How well do first-principles methods describe CsMo6Se7 (R-3)?

Density: measured: 6.33 g/cm³ (X-ray density from lattice parameters) | calculated: DFT-r2SCAN 6.09 g/cm³
Band gap: measured: 0 eV (a metal, no gap) | calculated: DFT-r2SCAN 0.00 eV; DFT-HSE06 0.00 eV